| Formula | Case | Method | Remark | Result |
|---|---|---|---|---|
| ZnTiO<sub>3</sub> (10−14) covered by Ru (0001) | - | r²SCAN+rVV10 | this method failed a lab check: a work of adhesion's change between two substrates | separation work 1.63 J/m^2; effective work of adhesion min(W<sub>sep</sub>, 2γ_metal) 1.63 J/m^2; Young's contact angle 120 ° |
| orthorhombic BaTiO<sub>3</sub> (010) with a CaNb<sub>2</sub>O<sub>4</sub> (100) overlayer | - | r²SCAN+rVV10 with HSE06 band edges | - | band offset VBM(CaNb<sub>2</sub>O<sub>4</sub>) − VBM(BaTiO<sub>3</sub>) 2.65 eV; band offset CBM(CaNb<sub>2</sub>O<sub>4</sub>) − CBM(BaTiO<sub>3</sub>) 1.22 eV |
| Nd<sub>2</sub>O<sub>2</sub>Se (0001) with a rhombohedral InSe (0001) overlayer | - | r²SCAN+rVV10 with HSE06 band edges | 4f levels left out | band offset VBM(InSe) − VBM(Nd<sub>2</sub>O<sub>2</sub>Se) -1.03 eV; band offset CBM(InSe) − CBM(Nd<sub>2</sub>O<sub>2</sub>Se) -2.89 eV |
| Mo<sub>5</sub>Si<sub>3</sub> (100) contact on BaTe (100) | - | r²SCAN+rVV10 with HSE06 band edges | this method failed a lab check: a barrier's change between two metals on one substrate | n-SBH -0.01 eV; p-SBH 2.06 eV |
| TiAlN<sub>2</sub> (001) [rock salt (100)] on top of CdZnTe<sub>2</sub> (001) [zincblende (100)] | - | r²SCAN+rVV10 | - | minimum distance across the interface d<sub>min</sub> 2.16 Å; interface dipole (ID) -2.32 eV |
| Rh<sub>2</sub>Si on a Si (111) substrate, with segregated Y | - | r²SCAN with HSE06 band edges | this method failed its lab check | n-SBH 0.51 eV; p-SBH 0.61 eV |
| P6/mmm YSi2(11-20) on R-3m PtCoO2(01-12) | - | r²SCAN+rVV10 | - | ideal work of separation (W<sub>sep</sub>) 2.29 J/m^2; minimum distance across the interface d<sub>min</sub> 1.75 Å; contact potential difference -1.28 eV |
| CuGa<sub>2</sub> on a 3C-SiC (001) substrate | - | r²SCAN with HSE06 band edges | this method failed its lab check | n-SBH -0.01 eV; p-SBH 2.23 eV |
| Ru on a BeTe (001) substrate | - | DFT-r2SCAN | - | interface energy E<sub>int</sub> 1.72 J/m^2 |
| MoB (110) covered by Rh (111) | - | r²SCAN+rVV10 | this method failed its lab check | separation work 4.64 J/m^2; effective work of adhesion min(W<sub>sep</sub>, 2γ_metal) 4.64 J/m^2; Young's contact angle 42 ° |
| CeO<sub>2</sub> (111) with a hexagonal GaN (0001)A overlayer | - | r²SCAN+rVV10 with HSE06 band edges | - | band offset VBM(GaN) − VBM(CeO<sub>2</sub>) 0.71 eV; band offset CBM(GaN) − CBM(CeO<sub>2</sub>) 0.43 eV |
| Mg substituting for Ge or Si at the Si<sub>0.5</sub>Ge<sub>0.5</sub>/Si(111) heterointerface | impurity sheet density 1.95×10¹⁴ cm⁻² | DFT-r2SCAN | the alloy is an ordered stand-in | segregation energy relative to bulk silicon -0.49 eV; E<sub>seg</sub> (relative to bulk Si<sub>0.5</sub>Ge<sub>0.5</sub>) 0.04 eV; ΔE for impurity transfer (bulk Si → bulk Si<sub>0.5</sub>Ge<sub>0.5</sub>) -0.54 eV |
| ZrNi<sub>2</sub>Si<sub>2</sub> on a β-Ga<sub>2</sub>O<sub>3</sub> (100) substrate | - | r²SCAN with HSE06 band edges | this method failed its lab check | n-SBH 0.14 eV; p-SBH 4.04 eV |
| crystalline HfNbC<sub>2</sub> deposited on a-ZrO<sub>2</sub>, with 2 interfacial O atoms per nm² | - | DFT-r2SCAN | a learned potential made the glass | vacuum work function of the electrode cleaved from the insulator 5.440 eV; unrelaxed work of separation 4.037 J/m^2 |
| a-Nd<sub>0.9</sub>Si<sub>0.1</sub>O<sub>1.55</sub> on GaN | - | DFT-r2SCAN | a learned potential made the glass | density of the insulating layer 6.314 g/cc; gate dielectric optical permittivity ε<sub>opt</sub> 3.924 |
| Si<sub>0.25</sub>Ge<sub>0.75</sub>/Ge<sub>0.96875</sub>Sn<sub>0.03125</sub> heterojunction, pseudomorphic on Ge(001) | - | HSE06 with spin–orbit coupling | - | band offset CBM(Ge<sub>0.96875</sub>Sn<sub>0.03125</sub>) − CBM(Si<sub>0.25</sub>Ge<sub>0.75</sub>) 0.044 eV; band offset VBM(Si<sub>0.25</sub>Ge<sub>0.75</sub>) − VBM(Ge<sub>0.96875</sub>Sn<sub>0.03125</sub>) -0.218 eV; computed E<sub>g</sub>(Si<sub>0.25</sub>Ge<sub>0.75</sub>) 0.788 eV; computed E<sub>g</sub>(Ge<sub>0.96875</sub>Sn<sub>0.03125</sub>) 0.614 eV |
| PbTiO<sub>3</sub>/SrSnO<sub>3</sub> heterojunction, pseudomorphic on PbTiO<sub>3</sub>(001) | - | a dielectric-dependent hybrid with spin–orbit coupling | this method failed a lab check: barrier for electrons | band offset CBM(SrSnO<sub>3</sub>) − CBM(PbTiO<sub>3</sub>) 0.307 eV |
| P4/nmm TaMoN(001) on I-42d CuInTe2(001) | - | r²SCAN+rVV10 | this method failed a lab check: work of separation | ideal work of separation (W<sub>sep</sub>) 1.01 J/m^2 |
| ReB<sub>2</sub> on a c-BN (110) substrate | - | DFT-r2SCAN | - | interface energy E<sub>int</sub> 4.81 J/m^2 |
| SrO (001) covered by RuAl (110) | - | r²SCAN+rVV10 with HSE06 band edges | - | n-SBH 1.77 eV |
| Mg<sub>2</sub>SiO<sub>4</sub> (100) with a TlF<sub>3</sub> (010) overlayer | - | r²SCAN+rVV10 with HSE06 band edges | - | band offset VBM(TlF<sub>3</sub>) − VBM(Mg<sub>2</sub>SiO<sub>4</sub>) -2.61 eV; band offset CBM(TlF<sub>3</sub>) − CBM(Mg<sub>2</sub>SiO<sub>4</sub>) -6.15 eV |
| PbSe (110) with a Sr<sub>3</sub>P<sub>2</sub>O<sub>8</sub> (01-12) overlayer | - | r²SCAN+rVV10 with HSE06 band edges | - | band offset VBM(Sr<sub>3</sub>P<sub>2</sub>O<sub>8</sub>) − VBM(PbSe) -3.36 eV |
| P6/mmm SrPd5(10-10) on Pmn21 AgCd2GaS4(010) | - | r²SCAN+rVV10 | this method failed a lab check: work of separation | ideal work of separation (W<sub>sep</sub>) 1.68 J/m^2 |
| Ti3Au on Si(001) | - | r²SCAN with HSE06 band edges | this method failed its lab check | n-SBH 0.30 eV; p-SBH 0.82 eV |